amorphous SiO2 film surface with an areal OH density of 4.1/nm², reaction [CHO2]* + HfCl4 → Cl* + [CHO2]HfCl3 at a full inhibitor layer of HCOOH (bound by HCOOH + OH* → CHO2* + H2O; 4.1 per nm²), 1.45 nm² supercell, gas pressure 10 Pa by transition-state theory on optB88-vdW//r2SCAN+rVV10 (remark: not checked against measurements; from a constrained structure, not a true saddle; one patch of a glass that a learned potential made; the slab has a lower form; with estimated vibrations) => Arrhenius activation energy of the surface reaction starting from the adsorbed state at 250 °C 1.33 eV, log10[k(250 °C)/s⁻¹] for the adsorbed precursor state reacting 0.3, log10(k_−1/s⁻¹) for the reverse step at 250 °C 4.1, log10 of the reactive uptake coefficient at 250 °C -5.4